| Formula | System | Functional | Remark | Result |
|---|---|---|---|---|
| Be + Pb system (two neutral atoms in free space) | state: lowest found, energy reference: free atoms | scalar-relativistic MP2 | not checked against measurements; lacks spin-orbit coupling, which matters here; less sure, as one determinant describes the pair poorly | interatomic potential at 2.2 Å -0.632 eV |
| B + Sr system (two neutral atoms in free space) | state: lowest found, energy reference: free atoms | scalar-relativistic r2SCAN | not checked against measurements | interatomic potential at 0.9 Å 68.03 eV; interatomic potential at 1 Å 43.25 eV; interatomic potential at 1.1 Å 27.69 eV; interatomic potential at 1.2 Å 18.02 eV; interatomic potential at 1.3 Å 11.98 eV; interatomic potential at 1.4 Å 8.092 eV |
| He + Li system (two neutral atoms in free space) | state: lowest found, energy reference: free atoms | scalar-relativistic CCSD(T) | not checked against measurements | interatomic potential at 2 Å 0.255 eV; interatomic potential at 2.2 Å 0.205 eV; interatomic potential at 2.4 Å 0.162 eV; interatomic potential at 2.6 Å 0.124 eV; interatomic potential at 2.8 Å 0.092 eV; interatomic potential at 3 Å 0.067 eV |
| Y + Re system (two neutral atoms in free space) | state: lowest found, energy reference: free atoms | scalar-relativistic PBE0 | not checked against measurements | interatomic potential at 0.35 Å 9865.0 eV; interatomic potential at 0.4 Å 6778.3 eV; interatomic potential at 0.45 Å 4764.3 eV; interatomic potential at 0.5 Å 3369.5 eV; interatomic potential at 0.6 Å 1774.6 eV; interatomic potential at 0.7 Å 1013.2 eV |
| Ar + Se system (two neutral atoms in free space) | state: lowest found, energy reference: free atoms | scalar-relativistic MP2 | not checked against measurements | interatomic potential at 2.6 Å 0.554 eV; interatomic potential at 2.8 Å 0.259 eV; interatomic potential at 3 Å 0.108 eV; interatomic potential at 3.25 Å 0.023 eV |
| an isolated pair of neutral Be and Rb atoms | lowest electronic state found, relative to the separate atoms | scalar-relativistic CCSD(T) | not checked against measurements | interatomic potential at 0.8 Å 95.18 eV; interatomic potential at 0.9 Å 65.00 eV; interatomic potential at 1 Å 44.57 eV; interatomic potential at 1.1 Å 30.73 eV; interatomic potential at 1.2 Å 21.47 eV; interatomic potential at 1.3 Å 15.33 eV |
| Kr + Rb system (two neutral atoms in free space) | state: lowest found, energy reference: free atoms | scalar-relativistic Hartree-Fock | not checked against measurements | interatomic potential at 1.3 Å 72.55 eV; interatomic potential at 1.4 Å 53.66 eV; interatomic potential at 1.5 Å 40.39 eV; interatomic potential at 1.6 Å 30.06 eV; interatomic potential at 1.8 Å 16.68 eV; interatomic potential at 2 Å 9.186 eV |
| As + Sr system (two neutral atoms in free space) | state: lowest found, energy reference: free atoms | scalar-relativistic LDA | not checked against measurements | interatomic potential at 0.3 Å 8031.8 eV; interatomic potential at 0.35 Å 5418.9 eV; interatomic potential at 0.4 Å 3764.6 eV; interatomic potential at 0.45 Å 2685.2 eV; interatomic potential at 0.5 Å 1983.2 eV; interatomic potential at 0.6 Å 1097.4 eV |
| Lu + Au system (two neutral atoms in free space) | state: lowest found, energy reference: free atoms | scalar-relativistic CCSD(T) | not checked against measurements | interatomic potential at 0.45 Å 7440.9 eV; interatomic potential at 0.9 Å 482.1 eV; interatomic potential at 1 Å 290.6 eV; interatomic potential at 1.1 Å 179.3 eV; interatomic potential at 1.2 Å 112.4 eV; interatomic potential at 1.3 Å 71.25 eV |
| Na + La system (two neutral atoms in free space) | state: lowest found, energy reference: free atoms | scalar-relativistic LDA | not checked against measurements | interatomic potential at 1.8 Å 6.112 eV; interatomic potential at 2 Å 2.783 eV; interatomic potential at 2.2 Å 1.147 eV; interatomic potential at 2.4 Å 0.278 eV; interatomic potential at 2.6 Å -0.219 eV; interatomic potential at 2.8 Å -0.495 eV |
| Na + K system (two neutral atoms in free space) | state: lowest found, energy reference: free atoms | scalar-relativistic Hartree-Fock | not checked against measurements | interatomic potential at 1.5 Å 11.35 eV; interatomic potential at 1.6 Å 8.151 eV; interatomic potential at 1.8 Å 4.473 eV; interatomic potential at 2 Å 2.698 eV; interatomic potential at 2.2 Å 1.750 eV; interatomic potential at 2.4 Å 1.170 eV |
| H + Mo system (two neutral atoms in free space) | state: lowest found, energy reference: free atoms | scalar-relativistic CCSD(T) | not checked against measurements; less sure, as one determinant describes the pair poorly | interatomic potential at 0.05 Å 8004.6 eV |
| Ne + Mg system (two neutral atoms in free space) | state: lowest found, energy reference: free atoms | scalar-relativistic LDA | not checked against measurements | interatomic potential at 0.8 Å 88.12 eV; interatomic potential at 0.9 Å 53.13 eV; interatomic potential at 1 Å 31.73 eV; interatomic potential at 1.1 Å 19.05 eV; interatomic potential at 1.2 Å 11.57 eV; interatomic potential at 1.3 Å 7.147 eV |
| Fe + Co system (two neutral atoms in free space) | state: lowest found, energy reference: free atoms | scalar-relativistic LDA | not checked against measurements | interatomic potential at 0.25 Å 7570.8 eV; interatomic potential at 0.3 Å 4876.1 eV; interatomic potential at 0.35 Å 3313.2 eV; interatomic potential at 0.4 Å 2347.6 eV; interatomic potential at 0.45 Å 1619.4 eV; interatomic potential at 0.5 Å 1123.7 eV |
| F + Ru system (two neutral atoms in free space) | state: lowest found, energy reference: free atoms | scalar-relativistic r2SCAN | not checked against measurements | interatomic potential at 0.2 Å 7508.5 eV; interatomic potential at 0.25 Å 4665.4 eV; interatomic potential at 0.3 Å 3034.8 eV; interatomic potential at 0.35 Å 2066.3 eV; interatomic potential at 0.4 Å 1465.8 eV; interatomic potential at 0.45 Å 1070.9 eV |
| Kr + Au system (two neutral atoms in free space) | state: lowest found, energy reference: free atoms | scalar-relativistic r2SCAN | not checked against measurements | interatomic potential at 0.8 Å 627.6 eV; interatomic potential at 0.9 Å 385.9 eV; interatomic potential at 1 Å 239.9 eV; interatomic potential at 1.1 Å 151.6 eV; interatomic potential at 1.2 Å 97.30 eV; interatomic potential at 1.3 Å 63.19 eV |